1. marcasite lithium superoxide, F_O center, on 1 of 16 sublattice sites: DFT (PBEsol) (remark: doubtful) D(E) averaged from about 0.4 eV below to about 0.4 eV above EF 0.536 states/eV per atom
2. ZrTiN2 (zirconium titanium nitride) (#187), Hf_Ti center, x_Hf = 11.1%: DFT (PBE) D(E) averaged from about 0.4 eV below to about 0.4 eV above EF 0.294 states/eV per atom